DFT results

Crystal & Space group & Method & ε″ (interband, 0.5 eV) & ε″ (interband, 0.75 eV) & ε″ (interband, 1 eV) & ε″ (interband, 1.25 eV) & ε″ (interband, 1.5 eV) & ε″ (interband, 2 eV) \\
\hline
monoclinic Zr3Fe & C2/m & r2SCAN & 93 & 60 & 46 & 35 & 29 & 25 \\
InSnSe2 & R-3m & r2SCAN+rVV10 & 0.75 & 10 & 19 & 6.5 & 5.6 & 19 \\